## Si(100)-(2×1), with one H on each dimer atom, etch step (*O)(*Si)(*SiH)SiH + HCl(g) → (*Si)(*SiH)SiHCl + *OH (HCl breaking the Si-O back bond; O inserted in one of its back bonds), 1.18 nm² cell
r2SCAN+rVV10 results
remark: its k-points omit Γ, so the gap may be too wide
highest occupied orbital energy of the initial slab on the absolute vacuum scale: -5.34 eV
lowest unoccupied orbital energy of the initial slab on the absolute vacuum scale: -3.49 eV